Computed values

At the rigid-ion Morse (force field) level, ordered Ba₀.₅Sr₀.₅TiO₃ (#123) (+2% uniaxial strain along [110], other dimensions held) shows an energy relative to the unstrained cell of 3.428 meV/atom and a uniaxial stress, positive in tension of 4.265 GPa.
According to SevenNet-l3i5 (machine-learned potential), ordered SrHf₀.₅Zr₀.₅O₃ (#124) (-0.75% biaxial strain in the (001) plane) has an energy relative to the unstrained cell of 1.405 meV/atom and a mean in-plane stress, positive in tension of -2.138 GPa.
According to DFT-PBEsol, Zn2Hg2Se3Te (Pm) (+1.2% uniaxial strain along [100]) has an energy relative to the unstrained cell of 0.913 meV/atom and a uniaxial stress, positive in tension of 0.917 GPa.
At the PET-OMAD-S (machine-learned potential) level, wurtzite indium(III) antimonide (+1% biaxial strain in the (0001) plane) shows an energy relative to the unstrained cell of 1.844 meV/atom and a mean in-plane stress, positive in tension of 0.845 GPa.
At the EAM (force field) level, ordered W₀.₂Mo₀.₈ (#87) (+1% biaxial strain in the (100) plane) shows an energy relative to the unstrained cell of 4.752 meV/atom and a mean in-plane stress, positive in tension of 4.762 GPa.
According to MACE-MPA-0+D3(BJ) (machine-learned potential), YSc4N5 (R-3m) (+0.5% uniaxial strain along [0001]) has an energy relative to the unstrained cell of 0.366 meV/atom and a uniaxial stress, positive in tension of 1.977 GPa.
At the MACE-MPA-0 (machine-learned potential) level, GeSn5N8 (Pm) (+3% biaxial strain in the (001) plane, other dimensions held) shows an energy relative to the unstrained cell of 23.98 meV/atom and a mean in-plane stress, positive in tension of 7.233 GPa.
According to MACE-MPA-0 (machine-learned potential), In₆PAs₂Sb₃ (#8) (+1% biaxial strain in the (100) plane) has an energy relative to the unstrained cell of 1.201 meV/atom and a mean in-plane stress, positive in tension of 0.727 GPa.
According to DFT (LDA), Mg₂ZnO₃ (#164) (+2% biaxial strain in the (0001) plane, other dimensions held) has an energy relative to the unstrained cell of 9.445 meV/atom and a mean in-plane stress, positive in tension of 8.326 GPa.
According to MS2, AgCrSeTe (#160) (-1.5% biaxial strain in the (0001) plane) (remark: doubtful: it includes the strain energy of another functional's geometry) has an energy relative to the unstrained cell of 5.172 meV/atom.
According to MACE-MPA-0 (machine-learned potential), ordered Hg₀.₈Zn₀.₂Se (#160) (+2% uniaxial strain along [0001]) has an energy relative to the unstrained cell of 2.273 meV/atom and a uniaxial stress, positive in tension of 1.254 GPa.
At the PET-OMat-S (machine-learned potential) level, Ti₂Nb₃VN₆ (#8) (-3% biaxial strain in the (001) plane, other dimensions held) shows an energy relative to the unstrained cell of 41.69 meV/atom and a mean in-plane stress, positive in tension of -23.53 GPa.
At the SevenNet-l3i5 (machine-learned potential) level, CrGe₂S₃ (#71) (-1.2% uniaxial strain along [001]) (remark: doubtful: it relaxed to a cell whose proportions differ from the given one's by over 8%) shows an energy relative to the unstrained cell of 0.221 meV/atom and a uniaxial stress, positive in tension of -0.320 GPa.
According to AM05+U, ZrTiO4 (Cmmm) (+1.5% shear strain between [100] and [010]) has an energy relative to the unstrained cell of 0.343 meV/atom and a shear stress of 0.632 GPa.
At the DFT-PBE level, Fe₃Ni₂ (#123) (+2.4% biaxial strain in the (001) plane) (remark: doubtful) shows an energy relative to the unstrained cell of 7.473 meV/atom.
According to DFT-PBEsol, Pb2AlTaO6 (P4/mmm) (+4.5% shear strain between [001] and [110]) has an energy relative to the unstrained cell of 8.374 meV/atom and a shear stress of 4.894 GPa.
According to DFT-r2SCAN, HfSn₂GeO₈ (#47) (+0.8% biaxial strain in the (100) plane) has an energy relative to the unstrained cell of 1.516 meV/atom and a mean in-plane stress, positive in tension of 2.860 GPa.
At the DFT-PBEsol level, Pb₃SiS₈ (#166) (+0.8% biaxial strain in the (0001) plane) (remark: doubtful: it includes the strain energy of another functional's geometry) shows an energy relative to the unstrained cell of -1.493 meV/atom.
According to MACE-MPA-0 (machine-learned potential), Pb₂CGe (#186) (+3.6% uniaxial strain along [1-100], other dimensions held) has an energy relative to the unstrained cell of 7.119 meV/atom and a uniaxial stress, positive in tension of 2.495 GPa.
According to DFT-PBE, In₂GaAl₃N₆ (#8) (+0.75% biaxial strain in the (001) plane) has an energy relative to the unstrained cell of 1.242 meV/atom and a mean in-plane stress, positive in tension of 2.203 GPa.
At the rev-vdW-DF2 level, Ge₂Bi₂Te₅ (#160) (-1.5% uniaxial strain along [1-100]) shows an energy relative to the unstrained cell of 1.237 meV/atom and a uniaxial stress, positive in tension of -0.808 GPa.
According to DFT-PBEsol, InGa2P2As (Imm2) (+2.4% uniaxial strain along [100]) has an energy relative to the unstrained cell of 4.112 meV/atom and a uniaxial stress, positive in tension of 2.465 GPa.
According to DFT-PBEsol, ordered Ba₀.₅Ca₀.₅TiO₃ (#123) (+0.75% uniaxial strain along [100]) has an energy relative to the unstrained cell of 0.493 meV/atom and a uniaxial stress, positive in tension of 1.954 GPa.
At the SevenNet-l3i5 (machine-learned potential) level, La3AgSiS7 (P63) (-1.5% biaxial strain in the (0001) plane, other dimensions held) shows an energy relative to the unstrained cell of 4.447 meV/atom and a mean in-plane stress, positive in tension of -2.110 GPa.